Simulation summary

Within LC-ωPBE-D3(BJ)/SMD//B3LYP-D4 with no outer waters, the aqueous conversion of [Hf(HO2)2(OH)2(H2O)2] (distorted pentagonal bipyramidal, singlet, ligand bound by 2 O and 1 OH, protonated at O and coordinated O) to [Hf(HO2)(O2)(OH)(H2O)2] (pentagonal bipyramidal, singlet, ligand bound by 3 O and 1 OH, protonated at coordinated O) (balanced by liquid water; ligand, in any protonation state: peroxide) (remark: not checked against measurements) is found to have a standard Gibbs free energy change at 25 °C of -11.1 kJ mol⁻¹.
Within DFT (r2SCAN), an interstitial nitrogen atom in Al1 Zr1 in Cmcm is found to have a relaxation volume in a 192-site supercell of 0.5 Å3 and a shortest defect–Al distance of 2.08 Å.